First-principles data

At the evGW0@r2SCAN level, Y6ScInN8 in P2/m shows a computed smallest direct gap of 1.090 eV. According to SCAN, PbGe3 in P-4m2, tetragonal (remark: doubtful: it includes the strain energy of another functional's geometry) has a formation enthalpy of 0.13 eV/atom. According to DFT-r2SCAN, Hf4TiNbN6 in P3m1 (+3.6% shear strain between [0001] and [1-100]) has a computed bandgap of 0.00 eV. According to CHGNet 0.3.0 (machine-learned potential), SrCaFePbO6 in F-43m, cubic has a lowest optical phonon frequency at Γ (imaginary shown as negative) of -218.0 1/cm. According to DFT-HSE06, ZrNbGa4 in P6/mmm, hexagonal (remark: doubtful: it includes the strain energy of another functional's geometry) has a formation enthalpy of -0.28 eV/atom. At the DFT-PBEsol level, antiperovskite FeCo3N shows a lowest optical phonon frequency at Γ (imaginary shown as negative) of 124.4 1/cm. According to DFT-PBEsol, SrCaSn2O6 in P4/mmm, tetragonal has a formation enthalpy of -2.25 eV/atom. At the r2SCAN+SOC level, RbKPb2As2 in P3m1, trigonal shows a computed smallest direct gap of 0.411 eV. At the DFT-HSE06 level, α-NiMoO4 in C2/m, monoclinic (remark: doubtful) shows a hole conductivity effective mass (directional harmonic mean) of 1.559 m_e. According to PET-MAD-S 1.6+D3(BJ) (machine-learned potential), BaLaS2F in P4/nmm has an elastic modulus C44 of 12.08 GPa, a Poisson's ratio from the Hill-averaged bulk and shear moduli of 0.330, a longitudinal wave speed cL in a polycrystal of 4.133 km/s, a polycrystalline transverse sound velocity of 2.084 km/s and a Debye temperature from elastic wave velocities of 236.0 K. According to MACE-MPA-0 (machine-learned potential), LuOH in R-3m has an average volume per atom of 11.4 A^3/atom. According to DFT-r2SCAN, SrCaMn8As4 in P2/m, monoclinic (remark: doubtful: the cells may be in different spin or electronic states, so their differences needn't come from the stated change) has a net magnetization of 1.83 Bohr magnetons per atom.